DFT results

| crystal | functional | remark | result |
|---|---|---|---|
| P63/mmc Tc(0001) on Fm-3m Co2FeAl(111) | r²SCAN+rVV10 | - | work per unit area to separate the interface into two free surfaces 4.61 J/m²; closest atomic contact across the interface 2.40 Å; work function difference (film minus the substrate) 0.92 eV |
| BP(110) on top of MgAs4(100) | r²SCAN+rVV10 | - | work per unit area to separate the interface into two free surfaces 0.87 J/m²; closest atomic contact across the interface 2.07 Å; dipole-induced potential shift at the interface 0.90 eV |
| La(001)/Y-terminated aluminium diboride-type YB2(0001) interface | r²SCAN+rVV10 | - | reversible work per unit area to separate the interface into two free surfaces 1.65 J/m²; work of adhesion (limited to the metal's work of cohesion) 1.65 J/m²; contact angle θ 14 degrees |
| Gd2BiO2(001) on top of CoAl2O4(100) | r²SCAN+rVV10 | this method failed a lab check: work of separation | work per unit area to separate the interface into two free surfaces 2.90 J/m² |
| RbAlF4(001) on top of LiNbO2(0001) | r²SCAN+rVV10 | - | work per unit area to separate the interface into two free surfaces 0.82 J/m²; closest atomic contact across the interface 1.98 Å; dipole-induced potential shift at the interface -1.78 eV |
| TaN(10-10) (P-62m) on top of Hf3Ge2(100) | r²SCAN+rVV10 | - | work per unit area to separate the interface into two free surfaces 3.81 J/m²; closest atomic contact across the interface 2.08 Å; work function difference (film minus the substrate) 1.23 eV |
| Ir2P(110) on top of BP(110) | r²SCAN+rVV10 | this method failed a lab check: work of separation | work per unit area to separate the interface into two free surfaces 2.86 J/m² |
| MgTiO3(0001) on top of SiO2(101) (I-42d) | r²SCAN+rVV10 | - | work per unit area to separate the interface into two free surfaces 1.00 J/m²; closest atomic contact across the interface 1.61 Å; dipole-induced potential shift at the interface -1.43 eV |